Task: estimate the scalar-relativistic r2SCAN result for an isolated neutral P–Y atom pair (lowest state found, referenced to the free atoms) (remark: not checked against measurements).
Answer: interaction energy (1.1 Å apart) 76.10 eV, interaction energy (1.2 Å apart) 49.09 eV, interaction energy (1.3 Å apart) 31.75 eV, interaction energy (1.4 Å apart) 20.65 eV, interaction energy (1.5 Å apart) 12.72 eV and interaction energy (1.6 Å apart) 7.370 eV

Q: What does scalar-relativistic LDA give for an isolated neutral La–Lu atom pair (lowest state found, referenced to the free atoms) (remark: not checked against measurements)?
A: The interaction energy (0.9 Å apart) is 455.3 eV, the interaction energy (1 Å apart) is 286.3 eV, the interaction energy (1.1 Å apart) is 182.4 eV, the interaction energy (1.2 Å apart) is 118.1 eV, the interaction energy (1.3 Å apart) is 76.99 eV and the interaction energy (1.4 Å apart) is 49.73 eV.

Q: What does scalar-relativistic PBE0 give for an isolated neutral C–V atom pair (lowest state found, referenced to the free atoms) (remark: not checked against measurements)?
A: The interaction energy (0.35 Å apart) is 856.8 eV, the interaction energy (0.4 Å apart) is 617.0 eV, the interaction energy (0.45 Å apart) is 457.4 eV, the interaction energy (0.5 Å apart) is 342.3 eV, the interaction energy (0.6 Å apart) is 188.4 eV and the interaction energy (0.7 Å apart) is 102.4 eV.

Q: What does scalar-relativistic ωB97M-V give for an isolated neutral N–S atom pair (lowest state found, referenced to the free atoms) (remark: not checked against measurements)?
A: The interaction energy (0.35 Å apart) is 786.3 eV, the interaction energy (0.4 Å apart) is 558.2 eV, the interaction energy (0.45 Å apart) is 408.9 eV, the interaction energy (0.5 Å apart) is 308.5 eV, the interaction energy (0.6 Å apart) is 189.1 eV and the interaction energy (0.7 Å apart) is 118.1 eV.

Q: What does scalar-relativistic LDA give for an isolated neutral H–Na atom pair (lowest state found, referenced to the free atoms) (remark: not checked against measurements)?
A: The interaction energy (0.6 Å apart) is 20.28 eV, the interaction energy (0.7 Å apart) is 13.45 eV, the interaction energy (0.8 Å apart) is 9.016 eV, the interaction energy (0.9 Å apart) is 5.823 eV, the interaction energy (1 Å apart) is 3.443 eV and the interaction energy (1.1 Å apart) is 1.674 eV.